Calculated properties

compound & symmetry & case & method & remark & result \\
\hline
infinite-layer CaCuO$_{2}$ & - & - & SOGGA11 & - & density of states within about 0.4 eV of the Fermi level 0.193 states/eV per atom \\
Co$_{5}$Cu$_{5}$Ru$_{2}$ & P3m1 & Au$_\text{Co}$ (site 5 of 5), 20% Au substitution & r²SCAN+rVV10 & - & density of states within about 0.4 eV of the Fermi level 0.667 states/eV per atom; spin polarisation near the Fermi level -10.15 %; net spin moment of the cell 8.419 μB; largest spin moment on one atom 1.988 μB \\
ScZrN2 & P4/mmm & Mo substituting for Sc, 1 in 8 & HSE & - & density of states within about 0.4 eV of the Fermi level 0.222 states/eV per atom \\
Nb$_{2}$Ta$_{3}$ & I4/mmm & Hf$_\text{Ta}$ (next to 4 Nb and 4 Ta), 1 out of 15 & r²SCAN+D3(BJ)-ATM & - & density of states within about 0.4 eV of the Fermi level 1.325 states/eV per atom \\
TiTa2Sb & P42/mmc & Hf substituting for Ti, 1 in 8 & LAK & - & density of states within about 0.4 eV of the Fermi level 0.901 states/eV per atom \\
AuPd$_{8}$Sn$_{2}$ & Immm & - & MVS & - & density of states within about 0.4 eV of the Fermi level 0.373 states/eV per atom \\
Mo$_{3}$S$_{4}$Se$_{4}$Ti & P3m1 & neutral Vac$_\text{S}$ (site 1 of 4), calculated in a cell of 36 atoms & GFN1-xTB (tight binding) & doubtful: it relaxed to a cell whose proportions differ from the given one's by over 8% & density of states within about 0.4 eV of the Fermi level 0.301 states/eV per atom \\
Ag$_{5}$Cu$_{3}$ & C2/m & Mn$_\text{Cu}$ (12-fold site), 1 out of 9 & GGA-PBEsol & doubtful & density of states within about 0.4 eV of the Fermi level 0.308 states/eV per atom \\